Simulation summary

Q: What does DFT (PBE) give for GdNiSi (P-6m2)?
A: The density is 7.22 g/cm3, the energy relative to competing phases is 27 meV/atom, the cohesive energy E_c is 5.09 eV atom⁻¹ and the density of states at the Fermi energy is 0.97 per eV per atom.

Q: What does r2SCAN+rVV10 give for hexagonal InNbMo2S6 (P-62m)?
A: The density is 4.57 g/cm3, the energy relative to competing phases is 14 meV/atom and the cohesive energy E_c is 4.99 eV atom⁻¹.

Task: estimate the r2SCAN+rVV10 result for orthorhombic ordered Ba0.5Ca0.5Cl2 (P212121).
Answer: density 3.12 g/cm3 and cohesive energy E_c 4.49 eV atom⁻¹

Q: What does DFT (PBE) give for Cs3Lu2Cl9 (P-3m1)?
A: The density is 3.73 g/cm3, the energy relative to competing phases is 16 meV/atom and the cohesive energy E_c is 3.89 eV atom⁻¹.

Q: What does DFT (PBE) give for tetragonal ZnNi2O4 (I41/amd)?
A: The density is 5.78 g/cm3, the energy relative to competing phases is -6 meV/atom, the cohesive energy E_c is 4.27 eV atom⁻¹ and the density of states at the Fermi energy is 0.43 per eV per atom.

Q: What does r2SCAN meta-GGA give for rhombohedral VMn4CoAl2 (R3m)?
A: The density is 6.09 g/cm3, the cohesive energy E_c is 3.98 eV atom⁻¹ and the density of states at the Fermi energy is 0.44 per eV per atom.

Q: What does r2SCAN meta-GGA give for orthorhombic RbErZnTe3 (Cmcm)?
A: The density is 5.61 g/cm3 and the energy relative to competing phases is -5 meV/atom.

Task: estimate the r2SCAN meta-GGA result for orthorhombic Ba2TaO3(BO3) (Cmc21).
Answer: density 6.21 g/cm3, energy relative to competing phases 27 meV/atom and cohesive energy E_c 6.66 eV atom⁻¹

Q: What does r2SCAN meta-GGA give for tetragonal lithium hexafluorotantalate (LiTaF6) (P42/m)?
A: The density is 3.95 g/cm3, the energy relative to competing phases is 53 meV/atom and the cohesive energy E_c is 5.29 eV atom⁻¹.

In experiments on GaN (P63mc), the density is 6.15 g/cm³ (298 K) and the cohesive energy is 4.48 eV per atom (printed per chemical bond, four bonds per atom pair).
Q: What does DFT (PBE) give for gallium nitride (GaN)?
A: The density is 5.91 g/cm3, the energy relative to competing phases is -443 meV/atom and the cohesive energy E_c is 4.40 eV atom⁻¹.

Q: What does r2SCAN+U give for MnCrO3(OH) (P21)?
A: The density is 4.86 g/cm3.

Q: What does r2SCAN meta-GGA give for triclinic BaSb2O4 (P-1)?
A: The density is 5.72 g/cm3, the energy relative to competing phases is 84 meV/atom and the cohesive energy E_c is 4.54 eV atom⁻¹.

Q: What does r2SCAN meta-GGA give for tetragonal Pr6Fe13Sb (I4/mcm)?
A: The density is 7.13 g/cm3, the energy relative to competing phases is 27 meV/atom and the density of states at the Fermi energy is 0.70 per eV per atom.

Q: What does DFT (PBE) give for hexagonal Y3Mg4Al2 (P-62m)?
A: The density is 3.13 g/cm3, the energy relative to competing phases is 5 meV/atom, the cohesive energy E_c is 3.08 eV atom⁻¹ and the density of states at the Fermi energy is 0.50 per eV per atom.

In the lab, LiBr (Fm-3m) shows a density of 3464 kg/m³, or 3.464 g/cm³ (298 K) and a cohesive energy of 149 kcal/mol.
Q: What does DFT (PBE) give for wurtzite lithium bromide (P63mc)?
A: The density is 2.81 g/cm3, the energy relative to competing phases is -1070 meV/atom and the cohesive energy E_c is 3.07 eV atom⁻¹.

Q: What does vdW-DF3-opt2 give for cubic HoAu7 (Fm-3m)?
A: The density is 17.38 g/cm3, the energy relative to competing phases is 118 meV/atom and the density of states at the Fermi energy is 0.25 per eV per atom.